Simulation summary

compound & space group & case & method & remark & result \\
\hline
Cu1 Mg1 Se4 Zn2 & #121 & -1% uniaxial strain along [100] & r2SCAN meta-GGA & - & ΔE vs. the undeformed cell 0.184 meV/atom; σ (uniaxial, tension positive) -0.159 GPa \\
Lu1 Ni3 Si2 & #191 & +1.5% biaxial strain in the (0001) plane & PET-OMAD-S (machine-learned potential) & - & ΔE vs. the undeformed cell 4.295 meV/atom; average in-plane stress (σ$_{xx}$ + σ$_{yy}$)/2 (tensile > 0) 3.323 GPa \\
Ba1 O8 P2 Se1 & #12 & -1.5% biaxial strain in the (001) plane & DFT (PBEsol) & - & ΔE vs. the undeformed cell 2.995 meV/atom; average in-plane stress (σ$_{xx}$ + σ$_{yy}$)/2 (tensile > 0) -2.200 GPa \\
Al2 Pd5 U1 & #139 & +0.75% biaxial strain in the (110) plane & MACE-MPA-0 (machine-learned potential) & - & ΔE vs. the undeformed cell 0.768 meV/atom; average in-plane stress (σ$_{xx}$ + σ$_{yy}$)/2 (tensile > 0) 1.043 GPa \\
Al5 As4 In1 P2 & #156 & -1.5% biaxial strain in the (0001) plane, other dimensions held & GFN1-xTB (tight binding) & - & ΔE vs. the undeformed cell 4.714 meV/atom; average in-plane stress (σ$_{xx}$ + σ$_{yy}$)/2 (tensile > 0) -2.395 GPa \\
Cu2Al9 & P21/c & +2.25% shear strain between [010] and [100] & DFT (PBEsol) & doubtful & ΔE vs. the undeformed cell 0.773 meV/atom \\
In4Al3Sb2As5 & R3m & -1.6% biaxial strain in the (10-10) plane & DFT (PBEsol) & - & ΔE vs. the undeformed cell 4.360 meV/atom; average in-plane stress (σ$_{xx}$ + σ$_{yy}$)/2 (tensile > 0) -1.664 GPa \\
wurtzite InAs & P63mc & -0.8% biaxial strain in the (10-10) plane & r2SCAN meta-GGA & - & ΔE vs. the undeformed cell 1.290 meV/atom; average in-plane stress (σ$_{xx}$ + σ$_{yy}$)/2 (tensile > 0) -0.898 GPa \\
laitakarite (Bi$_{4}$Se$_{3}$) & - & +1.2% uniaxial strain along [0001] & rVV10 & - & ΔE vs. the undeformed cell 0.414 meV/atom; σ (uniaxial, tension positive) 0.344 GPa \\
C$_{12}$H$_{12}$Br$_{4}$CuN$_{2}$ & #2 & +0.8% biaxial strain in the (100) plane & rVV10 & - & ΔE vs. the undeformed cell 0.064 meV/atom; average in-plane stress (σ$_{xx}$ + σ$_{yy}$)/2 (tensile > 0) 0.156 GPa \\
Ir8 Ni1 & #139 & -0.75% uniaxial strain along [100] & GFN1-xTB (tight binding) & - & ΔE vs. the undeformed cell 0.594 meV/atom; σ (uniaxial, tension positive) -1.756 GPa \\
alpha-lithium nitride & - & +1% biaxial strain in the (0001) plane & r²SCAN+D4 & - & ΔE vs. the undeformed cell 1.100 meV/atom; average in-plane stress (σ$_{xx}$ + σ$_{yy}$)/2 (tensile > 0) 1.583 GPa \\
Pb7 S6 Se2 Sn1 & #12 & -1.5% biaxial strain in the (100) plane, other dimensions held & PET-OMAD-S (machine-learned potential) & - & ΔE vs. the undeformed cell 4.263 meV/atom; average in-plane stress (σ$_{xx}$ + σ$_{yy}$)/2 (tensile > 0) -1.791 GPa \\
Ba1 Ca5 O6 & #12 & +3% biaxial strain in the (001) plane & r2SCAN meta-GGA & - & ΔE vs. the undeformed cell 16.44 meV/atom; average in-plane stress (σ$_{xx}$ + σ$_{yy}$)/2 (tensile > 0) 5.805 GPa \\
ordered W$_{1.5}$Mo$_{0.5}$Si & #42 & +2% uniaxial strain along [100] & CHGNet 0.3.0 (machine-learned potential) & - & ΔE vs. the undeformed cell 1.942 meV/atom; σ (uniaxial, tension positive) 2.128 GPa \\
Co2 Si3 Ti1 Zr2 & #36 & +2% biaxial strain in the (001) plane & PET-MAD-S 1.6 (machine-learned potential) & - & ΔE vs. the undeformed cell 10.76 meV/atom; average in-plane stress (σ$_{xx}$ + σ$_{yy}$)/2 (tensile > 0) 5.655 GPa \\
S2 Se1 Te1 W2 & #156 & -2% biaxial strain in the (0001) plane & r²SCAN+D3(BJ) & - & ΔE vs. the undeformed cell 13.42 meV/atom; average in-plane stress (σ$_{xx}$ + σ$_{yy}$)/2 (tensile > 0) -5.436 GPa \\
Ba4Au2BiP & Pmmm & +1.12% shear strain between [001] and [010] & MACE-MPA-0 (machine-learned potential) & - & ΔE vs. the undeformed cell 0.135 meV/atom; shearing stress (τ) 0.117 GPa \\
ordered In$_{0.875}$Al$_{0.125}$Sb & #38 & -3% uniaxial strain along [010] & DFT (PBEsol) & - & ΔE vs. the undeformed cell 5.026 meV/atom; σ (uniaxial, tension positive) -1.703 GPa \\
CuInSn6 & R-3 & -3.6% uniaxial strain along [1-100], other dimensions held & PET-MAD-S 1.6 (machine-learned potential) & doubtful: it relaxed to a cell whose proportions differ from the given one's by over 8% & ΔE vs. the undeformed cell 7.024 meV/atom; σ (uniaxial, tension positive) -2.590 GPa \\
Cd1 Pb6 Se8 Sn1 & #10 & -1.5% uniaxial strain along [100] & BEEF-vdW & - & ΔE vs. the undeformed cell 1.076 meV/atom; σ (uniaxial, tension positive) -0.740 GPa \\
AuRhO2 & R-3m & +5.4% shear strain between [1-100] and [0001] & SevenNet-l3i5 (machine-learned potential) & - & ΔE vs. the undeformed cell 3.799 meV/atom; shearing stress (τ) 1.717 GPa \\
D023 Pd$_{3}$In & - & -0.5% biaxial strain in the (110) plane & PET-OMAD-S (machine-learned potential) & - & ΔE vs. the undeformed cell 0.519 meV/atom; average in-plane stress (σ$_{xx}$ + σ$_{yy}$)/2 (tensile > 0) -1.055 GPa \\
Li6UO6 & R-3m & +3% uniaxial strain along [1-100] & MACE-MPA-0 (machine-learned potential) & - & ΔE vs. the undeformed cell 3.870 meV/atom; σ (uniaxial, tension positive) 3.532 GPa \\